First-principles data

r2SCAN ΔSCF on r2SCAN+rVV10 geometries run on bare β-Si3N4 (10-10) surface, surface N atom (bonded to 3 Si, and to Al of the adsorbate; 0.1 Å below the adsorbate-free surface's top heavy atom) beside reacted AlMe2Cl (split into CH3Al (on N), CH3 (on Si) and Cl (on Si)), surface coverage 0.76 nm⁻² (remark: its lab check passed, but had no case like this; other products may be lower) finished: core-level N 1s binding energy (from the vacuum level of the adsorbate-free surface, calibrated to one measured line) = 404.16 eV, core-level N 1s binding-energy shift (relative to the substrate's own line) = 0.65 eV, initial-state part of the N 1s shift (relative to the substrate's own line) = 0.70 eV, final-state (screening) part of the N 1s shift (relative to the substrate's own line) = -0.05 eV
r2SCAN ΔSCF on r2SCAN+rVV10 geometries run on hydroxylated monoclinic HfO2(-111) surface (2.3 terminal OH/nm², 2.3 bridging OH/nm²), N atom (in C7H11HfN; bonded to 2 C and Hf, and to Hf of the surface) of the adsorbed product of the step O-H* + O-Hf(C5H5)(NMe2)2* → (O)2Hf(C5H5)(NMe2)* + HNMe2 (earlier: HfCp(NMe2)3 binds at O-H and loses NMe2 as HNMe2), surface coverage 0.76 nm⁻² (remark: its lab check passed, but had no case like this; the product may have lower forms) finished: core-level N 1s binding energy (from the vacuum level of the adsorbate-free surface, calibrated to one measured line) = 403.08 eV
r2SCAN ΔSCF on r2SCAN+rVV10 geometries run on hydroxylated α-Al2O3(0001), with 15.3 bridging OH per nm², N atom (in C10H24MoN3; bonded to 2 C and Mo; accepting an H bond from O) of the adsorbed product of the step O-H* + Mo(NtBu)2(NMe2)2 → O-Mo(NtBu)2(NMe2)* + HNMe2, coverage 0.73 per nm² (remark: its lab check passed, but had no case like this; the product may have lower forms) finished: core-level N 1s binding energy (from the vacuum level of the adsorbate-free surface, calibrated to one measured line) = 402.80 eV
HSE06 ΔSCF on r2SCAN+rVV10 geometries run on OH-terminated m-ZrO2(-111) (4.5 bridging OH nm⁻²), N atom (in C6H4N3; bonded to N and C, and to Zr of the surface) of reacted benzotriazole (split into C6H4N3 (on Zr) and H (on O)), surface coverage 0.75 nm⁻² (remark: its lab check passed, but had no case like this; other products may be lower) finished: core-level N 1s binding energy (from the vacuum level of the adsorbate-free surface, calibrated to one measured line) = 404.24 eV
HSE06 ΔSCF on r2SCAN+rVV10 geometries run on H–Si(100)(2×1) with one Si–H bond per dimer atom, N atom (in C9H24HfN3; bonded to 2 C and Hf; one of 3 alike) of the adsorbed product of the step Si-H* + Hf(NEtMe)4 → Si-Hf(NEtMe)3* + HNEtMe, surface coverage 0.85 nm⁻² (remark: its lab check passed, but had no case like this; the product may have lower forms) finished: core-level N 1s binding energy (from the vacuum level of the adsorbate-free surface, calibrated to one measured line) = 402.78 eV
r2SCAN ΔSCF on r2SCAN+rVV10 geometries run on clean (110)-oriented NiAl surface, N atom (bonded to H, N and C) of intact adsorbed benzotriazole, surface coverage 1.08 nm⁻² (remark: its lab check passed, but had no case like this) finished: core-level N 1s binding energy (from the Fermi level, calibrated to one measured line) = 401.07 eV
r2SCAN ΔSCF on r2SCAN+rVV10 geometries run on θ-TaN(0001), with a full layer of NH in the places of the next N (remark: its lab check passed, but had no case like this; an idealized termination) finished: core-level N 1s binding energy (interior line, in the bulk, from the Fermi level, calibrated to one measured line) = 397.90 eV
HSE06 ΔSCF on r2SCAN+rVV10 geometries run on gaseous tetrakis(diethylamido)zirconium (Zr(NEt2)4), N atom (bonded to 2 C and Zr; one of 4 alike), in the isolated-molecule limit (remark: its lab check passed, but lacked some of these elements) finished: core-level N 1s binding energy (from the vacuum level, calibrated to one measured line) = 402.56 eV, core-level N 1s binding-energy shift (relative to N bonded to 3 H in gaseous NH3) = -2.96 eV
RPBE ΔSCF on r2SCAN+rVV10 geometries run on gaseous trimethylamine (NMe3), N atom (bonded to 3 C), isolated molecule finished: core-level N 1s binding energy (from the vacuum level, calibrated to one measured line) = 404.74 eV, core-level N 1s binding-energy shift (relative to N bonded to 3 H in gaseous NH3) = -0.78 eV
PBEsol ΔSCF on r2SCAN+rVV10 geometries run on 0.5 ML O(3-fold hollow)/Mo(110)-(2×1), N atom (in N2; bonded to N) of reacted N2O (split into N2 (on Mo) and O (on Mo)), surface coverage 0.89 nm⁻² (remark: other products may be lower) finished: core-level N 1s binding energy (from the Fermi level, calibrated to one measured line) = 398.95 eV
HSE06 ΔSCF on r2SCAN+rVV10 geometries run on α-cristobalite SiO2(101) with 4.9 Q³ silanols/nm², N atom (in a molecule with no bond to the surface; bonded to 2 C and Sn) of intact adsorbed Sn(NMe2)4, surface coverage 0.61 nm⁻² (remark: its lab check passed, but had no case like this) finished: core-level N 1s binding energy (from the vacuum level of the adsorbate-free surface, calibrated to one measured line) = 404.35 eV
RPBE ΔSCF on r2SCAN+rVV10 geometries run on Ru(0001), with a quarter layer of O in hcp hollows (2×2), N atom (bonded to 2 C, and to Ru of the surface) of intact adsorbed imidazole, coverage 0.99 per nm² (remark: its lab check passed, but had no case like this) finished: core-level N 1s binding energy (from the Fermi level, calibrated to one measured line) = 399.45 eV
RPBE ΔSCF on r2SCAN+rVV10 geometries run on Ir(111), with a quarter layer of O in fcc hollows (2×2), N atom (bonded to 2 C and Hf; one of 2 alike) of intact adsorbed Hf(NMe2)4, coverage 0.98 per nm² (remark: its lab check passed, but had no case like this) finished: core-level N 1s binding energy (from the Fermi level, calibrated to one measured line) = 397.48 eV
RPBE ΔSCF on r2SCAN+rVV10 geometries run on clean (100)-oriented TiN surface, N atom (bonded to 2 H and C, and to Ti of the surface) of intact adsorbed BuNH2, surface coverage 0.86 nm⁻² (remark: its lab check passed, but had no case like this; the hole is probably overscreened in this small cell) finished: core-level N 1s binding energy (from the Fermi level, calibrated to one measured line) = 400.72 eV, core-level N 1s binding-energy shift (relative to the substrate's own line) = 3.50 eV
HSE06 ΔSCF on r2SCAN+rVV10 geometries run on AlN(10-10) surface with every topmost Al capped by one NH2 and every topmost N by one H, surface N atom (bonded to H and Al, and to Al of the adsorbate; accepting an H bond from N; 0.2 Å below the adsorbate-free surface's top heavy atom) beside the adsorbed product of the step N-H* + N-AlMe2* → (N)2AlMe* + CH4 (earlier: AlMe3 monomer binds at N-H and loses Me as CH4), surface coverage 1.08 nm⁻² (remark: its lab check passed, but had no case like this; the product may have lower forms) finished: core-level N 1s binding energy (from the vacuum level of the adsorbate-free surface, calibrated to one measured line) = 400.78 eV, core-level N 1s binding-energy shift (relative to the substrate's own line) = -0.16 eV
r2SCAN ΔSCF on r2SCAN+rVV10 geometries run on clean (110)-oriented GaAs surface, N atom (in C6H18HfN3; bonded to 2 C and Hf, and to Ga of the surface) of the adsorbed product of the step Hf(NMe2)4 → Hf(NMe2)3* + NMe2*, surface coverage 0.74 nm⁻² (remark: its lab check passed, but had no case like this; the product may have lower forms) finished: core-level N 1s binding energy (from the vacuum level of the adsorbate-free surface, calibrated to one measured line) = 403.88 eV
PBEsol ΔSCF on r2SCAN+rVV10 geometries run on Si0.5Ge0.5(100)-(2×1):H with one H per dimer atom, N atom (in F2N; bonded to 2 F, and to Ge of the surface) of reacted NF3 (split into F2N (on Ge) and F (on Si)), surface coverage 0.82 nm⁻² (remark: one random arrangement of the alloy; other products may be lower; less sure, as electrons probably drifted into a level that the hole pulls down) finished: core-level N 1s binding energy (from the vacuum level of the adsorbate-free surface, calibrated to one measured line) = 406.43 eV
r2SCAN ΔSCF on r2SCAN+rVV10 geometries run on gaseous tetrakis(isocyanato)silane (Si(NCO)4), N atom (bonded to C and Si; one of 4 alike), in the isolated-molecule limit finished: core-level N 1s binding energy (from the vacuum level, calibrated to one measured line) = 406.04 eV, core-level N 1s binding-energy shift (relative to N bonded to 3 H in gaseous NH3) = 0.52 eV, initial-state part of the N 1s shift (relative to N bonded to 3 H in gaseous NH3) = 1.78 eV, final-state (screening) part of the N 1s shift (relative to N bonded to 3 H in gaseous NH3) = -1.26 eV
PBEsol ΔSCF on r2SCAN+rVV10 geometries run on bare C54-TiSi2(001), N atom (in C8H24N4Ta; bonded to 2 C and Ta; N-C 1.44 to 1.46 Å, N-Ta 2.04 Å) of reacted Ta(NMe2)5 (split into C8H24N4Ta (on Si and Ti) and C2H6N (on Ti)), coverage 0.64 per nm² (remark: its lab check passed, but had no case like this; the thin slab distorts; the surface is metastable, as it has a lower form; other products may be lower) finished: core-level N 1s binding energy (from the Fermi level, calibrated to one measured line) = 398.52 eV
r2SCAN ΔSCF run on TiN(001)/a-Al2O3/TiN(001) (+5.2 O/nm²), N atom (bonded to 1 N at 1.35 Å and 3 Ti at 1.94 to 2.20 Å; bonded to the added N; in the electrode's outer plane) at interstitial N (1.0 Å outside the electrode's outer plane) in a stack (remark: atoms' shifts narrowly missed their lab check; one small model of the interface; the stack has a lower, rebuilt form; includes a wider rearrangement of the stack; atoms move off their sites) finished: core-level N 1s binding energy (from the Fermi level, calibrated to one measured line) = 397.95 eV, core-level N 1s binding-energy shift (relative to the mean line inside the electrode without the defect) = 0.66 eV
PBEsol ΔSCF on r2SCAN+rVV10 geometries run on gaseous (diethylamino)trimethylsilane (SiMe3(NEt2)), N atom (bonded to 2 C and Si), isolated molecule finished: core-level N 1s binding energy (from the vacuum level, calibrated to one measured line) = 403.54 eV, core-level N 1s binding-energy shift (relative to N bonded to 3 H in gaseous NH3) = -1.97 eV
HSE06 ΔSCF on r2SCAN+rVV10 geometries run on gaseous tetrakis(dimethylamido)hafnium (Hf(NMe2)4), N atom (bonded to 2 C and Hf; one of 4 alike), in the isolated-molecule limit (remark: its lab check passed, but lacked some of these elements) finished: core-level N 1s binding energy (from the vacuum level, calibrated to one measured line) = 403.00 eV, core-level N 1s binding-energy shift (relative to N bonded to 3 H in gaseous NH3) = -2.52 eV
PBEsol ΔSCF on r2SCAN+rVV10 geometries run on bare amorphous InGaZnO4, N atom (bonded to H and 2 Si, and to Ga of the surface; donating an H bond to O) of intact adsorbed SiMe3(NHSiMe3), coverage 0.86 per nm² (remark: its lab check passed, but had no case like this; one small patch, and a learned potential made the glass; a bond of the surface opens) finished: core-level N 1s binding energy (from the vacuum level of the adsorbate-free surface, calibrated to one measured line) = 404.57 eV
r2SCAN ΔSCF on r2SCAN+rVV10 geometries run on 4H-SiC(0001):OH (all top Si atoms singly terminated), N atom (in C8H25HfN4; bonded to 2 C and Hf) of reacted Hf(NMe2)4 (turned into C8H25HfN4 (with H from the slab, on O)), surface coverage 1.02 nm⁻² (remark: its lab check passed, but had no case like this; an idealized termination; other products may be lower) finished: core-level N 1s binding energy (from the vacuum level of the adsorbate-free surface, calibrated to one measured line) = 402.29 eV
r2SCAN ΔSCF on r2SCAN+rVV10 geometries run on clean (110)-oriented RuAl surface, N atom (bonded to 2 Ru and Al of the surface) of reacted NF3 (split into N (on Al and Ru) and 3 × F (on Al and Ru)), surface coverage 1.00 nm⁻² (remark: its lab check passed, but had no case like this; other products may be lower) finished: core-level N 1s binding energy (from the Fermi level, calibrated to one measured line) = 396.97 eV
PBEsol ΔSCF on r2SCAN+rVV10 geometries run on clean (110) surface of tungsten, N atom (in C2H6N; bonded to 2 C, and to 2 W of the surface) of reacted Ta(NMe2)5 (split into C8H24N4Ta (on W) and C2H6N (on W)), surface coverage 0.88 nm⁻² (remark: its lab check passed, but had no case like this; other products may be lower) finished: core-level N 1s binding energy (from the Fermi level, calibrated to one measured line) = 399.12 eV
HSE06 ΔSCF on r2SCAN+rVV10 geometries run on gaseous bis(dimethylamino)dimethylsilane (SiMe2(NMe2)2), N atom (bonded to 2 C and Si; one of 2 alike), in the isolated-molecule limit finished: core-level N 1s binding energy (from the vacuum level, calibrated to one measured line) = 403.68 eV, core-level N 1s binding-energy shift (relative to N bonded to 3 H in gaseous NH3) = -1.84 eV